When a C atom (in C5H7O2; bonded to O and 2 C; one of 2 alike) of reacted acetylacetone (enol) (split into C5H7O2 (on Mo) and H (on Mo)) on half-monolayer (2×1) phase of O in triply coordinated sites on Mo(110) (coverage 0.89 × 10¹⁴ cm⁻²) is calculated with RPBE ΔSCF on r²SCAN+rVV10 geometries (remark: its lab check passed, but had no case like this; other products may be lower), the C 1s BE (vs. E_F, one-point calibration to experiment) is 285.27 eV.